DFT results

Rb<sub>2</sub>Li<sub>2</sub>SiO<sub>4</sub> (space group P-1), native O interstitial, in the growth that favours it most by r2SCAN with HSE06 band edges => defect formation energy at the valence band maximum (q = +1) 1.29 eV, defect formation energy at the valence band maximum (q = 0) 2.11 eV, defect formation energy at the valence band maximum (q = -1) 5.47 eV, defect formation energy at the valence band maximum (q = -2) 9.26 eV
Cu<sub>2</sub>ZnSnSeS<sub>3</sub>(11-1) slab (space group P1), top layer Cu, then SnS<sub>2</sub>, from the bulk band edges by r²SCAN => EA 5.0 eV
dicalcium stannate(111) slab (space group Pbam), top layer 2 O, then CaO by r²SCAN => surface energy per unit area 1.1 J m⁻²
CaW<sub>2</sub>O<sub>6</sub> (space group Pmn2<sub>1</sub>) by r²SCAN => heat of formation -2.5 eV/atom
alpha-divanadium pentoxide (space group Pmmn), vanadium vacancy defect by r2SCAN+rVV10 with HSE06 band edges => number of singly occupied orbitals in the +3 charge state 0.00, number of singly occupied orbitals in the +2 charge state 1, number of singly occupied orbitals in the +1 charge state 0.00, number of singly occupied orbitals in the 0 charge state 1, number of singly occupied orbitals in the -1 charge state 2, number of singly occupied orbitals in the -2 charge state 1
BiF5 (space group I4/m), Sb on Bi's site by r2SCAN+rVV10 with HSE06 band edges => transition level ε(0/+1) measured from the VBM 1.39 eV, transition level ε(0/+1) measured down from the CBM 2.72 eV
ZnBeSe2 (space group I-42d), Se vacancy by HSE06 (remark: further charges may be stable) => transition level ε(0/+2) measured from the VBM 1.41 eV, transition level ε(0/+2) measured down from the CBM 2.20 eV, transition level ε(−2/0) measured from the VBM 3.05 eV, transition level ε(−2/0) measured down from the CBM 0.56 eV
Mg<sub>2</sub>ZnN<sub>2</sub> (space group I4/mmm), Cr substitutional on Mg, in equilibrium with the phases into which the crystal would decompose by r2SCAN with HSE06 band edges (remark: further charges may be stable) => defect formation energy at the valence band maximum (q = +4) 0.14 eV, defect formation energy at the valence band maximum (q = +3) -0.57 eV, defect formation energy at the valence band maximum (q = +2) -0.31 eV
Mn<sub>0.5</sub>Sc<sub>0.5</sub>B<sub>2</sub> (space group P6/mmm), substitutionally disordered alloy by r²SCAN => mean nearest-neighbour Sc–B distance 2.45 Å, mean nearest-neighbour Mn–B distance 2.42 Å
CsNiI<sub>3</sub>(10-11) slab (space group P6<sub>3</sub>/mmc), top layer Cs (out of CsI), then 2 I, Ni, 2 I, CsI and Ni, from the bulk band edges by HSE06 => VBM depth below vacuum 5.2 eV
quartz-type gallium(III) phosphate, interstitial Li atom by r2SCAN with HSE06 band edges (remark: further charges may be stable) => transition level ε(0/+1) measured from the VBM 5.04 eV, transition level ε(0/+1) measured down from the CBM 1.64 eV
Y<sub>2</sub>IrO<sub>6</sub>(011) slab (space group P2<sub>1</sub>/c), top layer O, then Y, O and O by r²SCAN => magnetic moment within the atomic spheres of the uppermost Ir atoms 1.06 μ_B